Crystal, Space group, System, Method, Remark, Result, experiment
RuCo4Al5, P4/mmm, -, optB88-vdW, doubtful: it includes the strain energy of another functional's geometry, E_form -0.59 eV per atom, -
ordered AlP0.4As0.6, I-4m2, -, DFT (r2SCAN), -, computed band gap 1.76 eV, -
ordered GaSe0.25S0.75, Cm, -, HSE06+D3(BJ), -, lowest zone-center optical phonon frequency (negative if imaginary) 70.08 cm-1, -
chalcopyrite copper aluminum diselenide, -, -, hybrid DFT (HSE06), -, computed band gap 2.30 eV, band gap 2.67 eV (direct)
monoclinic yttrium oxide, -, under uniaxial strain of +0.75% in the [100] direction, DFT (r2SCAN), -, ΔE vs. the undeformed cell 0.324 meV atom⁻¹; tension-positive uniaxial stress 1.012 GPa, -
LaIrH6, R-3m, -, DFT (PBEsol), -, Debye temperature from elastic wave velocities 397.3 K, -
KMg4Sb3, R-3m, -, DD-r2SCANH, -, computed band gap 1.54 eV, -
NbSiP, P4/nmm, under +3% shear between [001] and [110], DFT (r2SCAN), -, average DOS within approximately ±0.2 eV of the Fermi level 0.190 states/eV per atom; ΔE vs. the undeformed cell 1.221 meV atom⁻¹; shearing stress (τ) 1.431 GPa, -
Mg5CdO6, P2/m, -, optB88-vdW, -, volume 10.4 Å³/atom, -
Cs2GeP2, Ibam, -, DFT (r2SCAN), -, hole conductivity effective mass (directional harmonic mean) 0.959 m_e, -
BaIn2S2Se2, Cccm, -, AM05, -, hole conductivity effective mass (directional harmonic mean) 0.677 m_e, -
Mo2IrSi3, P4/mmm, -, LAK, doubtful: it includes the strain energy of another functional's geometry, E_form -0.12 eV per atom, -
KRb3Mg4Bi4, I4mm, -, SCAN, -, volume 35.4 Å³/atom, -
AuAlS2, I-42d, -, DFT (PBEsol), -, lowest zone-center optical phonon frequency (negative if imaginary) -29.50 cm-1, -
Li3YSc2S3Te3, P31m, -, DFT (r2SCAN), -, computed lowest direct bandgap 1.874 eV, -
Ta3GaC, Cmcm, -, DFT (PBEsol), -, lowest zone-center optical phonon frequency (negative if imaginary) 90.95 cm-1, -
LaF2Cl, R-3m, -, r2SCAN+D3(BJ), -, lowest zone-center optical phonon frequency (negative if imaginary) 53.63 cm-1, -
MoCu2, I4/mmm, -, HISS+SOC, -, computed band gap 0.00 eV, -
MgCdSi2P4, I-4, -, DFT (LDA), -, hole conductivity effective mass (directional harmonic mean) 0.346 m_e; VRH shear modulus G 38.27 GPa; modulus of elasticity (Hill average) 99.68 GPa; highest Gamma-point phonon wavenumber of the calculated cell 483.4 cm-1; ΔH_mix relative to MgSiP2 (I-42d) and CdSiP2 (I-42d) -1.807 meV atom⁻¹; Poisson's ratio ν_H in the Hill approximation 0.302, -
Sn2Ge3S2Se3, R3m, -, hybrid DFT (HSE06), -, volume 24.1 Å³/atom, -
Nb4N2SnS, P-6m2, constrained to the Nb4B2SnS lattice, DFT (r2SCAN), -, computed band gap 0.00 eV, -
Al3GaP2Sb2, C2, -, DFT (LDA), doubtful: it includes the strain energy of another functional's geometry, ΔH_mix relative to Al2PSb (I-42d) and Ga2PSb (I-42d) 3.030 meV atom⁻¹, -
RbBiSeTe, R3m, -, DFT (r2SCAN), -, "lowest zone-center optical phonon frequency (negative if imaginary) 49.09 cm-1; isotropic average of the lattice thermal conductivity tensor at 300 K 1.178 W/m·K; lattice thermal conductivity perpendicular to the c axis at 300 K 1.279 W/m·K; κ_L,c(300 K) 0.977 W/m·K; mean phonon thermal conductivity κ_ph at 300 K, excluding phonon-isotope scattering 1.180 W/m·K", -
CaMgS2, P4/mmm, -, DFT (LDA), -, average electron effective mass 0.33 m_e, -